First-principles data

| compound | symmetry | method | remark | formation energy [eV atom⁻¹] |
|---|---|---|---|---|
| Nb8Pd | I4/mmm | DFT (LDA) | doubtful: it includes the strain energy of another functional's geometry | -0.1 |
| BaSrMgAs2 | Cm | DFT (LDA) | - | -1.2 |
| LaRuP | P63/mmc | TM | - | -0.9 |
| AgZn2InSe4 | I-42m | PET-MAD-S 1.6 (machine-learned potential) | - | -0.7 |
| HfGa2 | P6/mmm | r2SCAN+SOC | - | -0.4 |
| CeNI | P4/nmm | r2SCAN+rVV10 | - | -1.9 |
| YSI | Pmmn | r2SCAN+D3(BJ) | - | -2.3 |
| Ti4AlAg3 | I4/mmm | RPA@r2SCAN | - | 0.0 |
| Zn3MoO6 | R-3 | hybrid DFT (HSE06) | - | -1.6 |
| ZrTiSb2O | C2/m | hybrid DFT (HSE06) | - | -1.3 |
| La2PdTe | R-3m | hybrid DFT (HSE06) | - | -1.3 |
| Lu3GaC | Pm-3m | DFT (PBEsol) | - | -0.5 |
| Ti2SnN | R3m | r2SCAN+D3(BJ) | - | -1.2 |
| CsPdH3 | P63/mmc | MACE-MPA-0 (machine-learned potential) | - | -0.3 |
| Nb4N2SnS | P-6m2 | hybrid DFT (HSE06) | - | -0.8 |
| TiNbCu2Si4 | P4mm | WC | - | -0.5 |
| Sc2VZn | P4/mmm | optB86b-vdW | not the ground state; doubtful: it includes the strain energy of another functional's geometry | 0.0 |
| NaLiS | P4/nmm | DFT (PBEsol) | - | -1.2 |
| Ag3ScCl6 | R-3 | DFT (PBEsol) | - | -1.1 |
| CdGeN2 (cadmium germanium nitride) | I-42d | DFT (PBEsol) | - | -0.1 |
| MgAl2SiO6 | R-3 | DFT (r2SCAN) | - | -3.0 |
| La3YAl8 | P3m1 | DFT (r2SCAN) | - | -0.5 |
| Sc2Hf3N4 | P-3m1 | PET-OMAD-S (machine-learned potential) | - | -1.9 |
| K4AuBr2Cl | P2/m | PET-OMAD-S (machine-learned potential) | - | -1.4 |